| Compound | Symmetry | System | Theory | Result | experimental value |
|---|---|---|---|---|---|
| Pb2SnTiO6 | R3m, #160 | ε_biax = -2% in the (0001) plane | GGA-PBE | lattice constant a 5.627 Å; lattice constant c 14.39 Å; density 8.545 g/cm³; mean distance to the nearest neighbour 2.084 Å; shortest distance from O to its first shell of neighbours 1.913 Å; longest distance from O to its first shell of neighbours 2.119 Å | - |
| Ti2CO2 | I-4m2, #119 | - | PBE+D3(BJ) | lattice constant a 3.274 Å; lattice constant c 11.71 Å; density 3.697 g/cm³; mean distance to the nearest neighbour 1.880 Å | - |
| TaNBr | Cmmm | at 6 GPa | GGA-PBE | lattice constant a 6.691 Å; lattice constant b 9.531 Å; lattice constant c 3.149 Å; density 9.090 g/cm³; mean distance to the nearest neighbour 2.221 Å; mean distance from the Ta site to its first shell of neighbours 2.047 Å | - |
| ordered Ge0.6Si0.4 | R3m, #160 | - | GGA-PBEsol | lattice constant a 3.938 Å; lattice constant c 48.18 Å; density 4.221 g/cm³; mean distance to the nearest neighbour 2.393 Å | - |
| AlB3N4 | Imm2, #44 | P = 1.5 GPa | PBE+D3(BJ) | lattice constant a 2.633 Å; lattice constant b 12.72 Å; lattice constant c 4.699 Å; density 2.437 g/cm³; mean distance to the nearest neighbour 1.497 Å; shortest distance from B to its first shell of neighbours 1.364 Å | - |
| InAl3NAs3 | Cm | +3% biaxial strain in the (001) plane | GGA-PBEsol | lattice constant a 8.012 Å; lattice constant b 7.951 Å; lattice constant c 6.476 Å; density 4.393 g/cm³; mean distance to the nearest neighbour 2.180 Å; shortest distance from As to its first shell of neighbours 2.449 Å | - |
| hexagonal CuSe | - | - | r²SCAN | lattice constant a 3.987 Å; lattice constant c 17.35 Å; density 5.946 g/cm³; mean distance to the nearest neighbour 2.365 Å | a = 3.94, c = 17.25 Å (klockmannite, approximately B18 type, subcell; superstructure a'=12a), density 5.99 g/cm³ (klockmannite (α)) |
| IrRh2 | P-3m1, #164 | ε_biax = -2.4% in the (0001) plane | GGA-PBE | lattice constant a 2.654 Å; lattice constant c 6.758 Å; density 16.04 g/cm³; mean distance to the nearest neighbour 2.654 Å; shortest distance from Ir to its first shell of neighbours 2.654 Å; longest distance from Ir to its first shell of neighbours 2.719 Å | - |
| Sc5PtSb3 | P6_3/mcm, #193 | - | GGA-PBE | lattice constant a 8.721 Å; lattice constant c 5.958 Å; density 6.645 g/cm³; mean distance to the nearest neighbour 2.879 Å; shortest distance from Sc to its first shell of neighbours 2.736 Å; longest distance from Sc to its first shell of neighbours 3.177 Å | - |
| PbZrTe3 | R3m, #160 | - | rev-vdW-DF2 | lattice constant a 4.096 Å; lattice constant c 33.29 Å; density 7.018 g/cm³; mean distance to the nearest neighbour 2.949 Å | - |
| Cu2Al2SbPCl2 | C2, #5 | ε_biax = +1.6% in the (100) plane | GGA-PBE | lattice constant a 12.31 Å; lattice constant b 5.857 Å; lattice constant c 6.585 Å; density 3.189 g/cm³; mean distance to the nearest neighbour 2.306 Å; shortest distance from Cu to its first shell of neighbours 2.206 Å | - |
| Ce2ZrO6 | P-3m1, #164 | ε_biax = -0.8% in the (0001) plane | GGA-PBE | lattice constant a 3.770 Å; lattice constant c 9.279 Å; density 6.796 g/cm³; mean distance to the nearest neighbour 2.262 Å; shortest distance from O to its first shell of neighbours 2.171 Å; longest distance from O to its first shell of neighbours 2.734 Å | - |